Calculated properties

When Pt₂Si (space group I4/mmm) (in shear on (010) along [100], other stresses relaxed) is calculated with RPBE, the shear stress based on instantaneous area at a shear strain γ of 1.4% is 2.11 GPa, the shear stress based on instantaneous area at a shear strain γ of 2.4% is 3.71 GPa, the shear stress based on instantaneous area at a shear strain γ of 3% is 4.50 GPa, the shear stress based on instantaneous area at a shear strain γ of 3.5% is 5.22 GPa and the shear stress based on instantaneous area at a shear strain γ of 3.9% is 5.64 GPa.
We ran DFT (r2SCAN) on BN (space group P6₃mc) (wurtzite structure, in shear on (10-10) along [-12-10], other stresses relaxed) and found that its shear stress based on instantaneous area at a shear strain γ of 21% is 69.7 GPa, its shear stress based on instantaneous area at a shear strain γ of 22.8% is 70.7 GPa and its shear stress based on instantaneous area at a shear strain γ of 23.6% is 69.3 GPa.
We ran RPBE on RuSi (space group Pm3̄m) (in shear on (110) along [1-10], other stresses relaxed) (remark: past the first instability in r2SCAN) and found that its shear stress based on instantaneous area at a shear strain γ of 12.2% is 18.0 GPa, its shear stress based on instantaneous area at a shear strain γ of 14% is 18.7 GPa, its shear stress based on instantaneous area at a shear strain γ of 15.1% is 18.7 GPa and its shear stress based on instantaneous area at a shear strain γ of 17.5% is 18.2 GPa.
When NiGe (space group Pnma) (MnP-type structure, axes b < a < c, in shear on (010) along [001], other stresses relaxed) is calculated with DFT (PBEsol), the shear stress based on instantaneous area at a shear strain γ of 1.4% is 1.19 GPa, the shear stress based on instantaneous area at a shear strain γ of 3.5% is 2.85 GPa, the shear stress based on instantaneous area at a shear strain γ of 7% is 4.99 GPa, the shear stress based on instantaneous area at a shear strain γ of 8.8% is 5.54 GPa, the shear stress based on instantaneous area at a shear strain γ of 10.5% is 5.72 GPa and the shear stress based on instantaneous area at a shear strain γ of 12.2% is 5.50 GPa.
We ran r²SCAN+rVV10 on HfS2 (space group P-3m1) (1T polytype, in shear on (0001) along [1-100], other stresses relaxed) (remark: the indices depend on the axes' setting, which may be turned 180° about c from the usual one) and found that its shear stress based on instantaneous area at a shear strain γ of 10.5% is 0.43 GPa and its shear stress based on instantaneous area at a shear strain γ of 14% is 0.35 GPa.
We ran RPBE on Pd2Si (space group P-62m) (Fe2P-type structure, in shear on (11-20) along [0001], other stresses relaxed) and found that its shear stress based on instantaneous area at a shear strain γ of 15.8% is 10.6 GPa, its shear stress based on instantaneous area at a shear strain γ of 16.6% is 10.8 GPa, its shear stress based on instantaneous area at a shear strain γ of 17.1% is 10.7 GPa, its shear stress based on instantaneous area at a shear strain γ of 17.5% is 9.86 GPa, its shear stress based on instantaneous area at a shear strain γ of 18.4% is 9.05 GPa and its shear stress based on instantaneous area at a shear strain γ of 19.2% is 8.98 GPa.